First-principles data

Crystal & Symmetry & Case & Functional & Remark & ΔV$_{rel}$ (q = +2, E$_F$ = E$_V$) [Å^3] & Relaxation volume in charge state +2 with the Fermi level at the conduction band minimum [Å^3] & Change in formation energy per unit tensile biaxial strain in the (001) plane for charge state +2 with the Fermi level at the valence band maximum [meV/%] & Formation energy strain slope, uniaxial tension ∥ [100], q = +2, E$_F$ − E$_{VBM}$ = 0 [meV/%] \\
\hline
monoclinic HfO2 & P21/c & Te on O's site, in its lowest form at each charge & DFT-HSE06 & not checked against measurements & 15.1 & 15.2 & -377 & -77 \\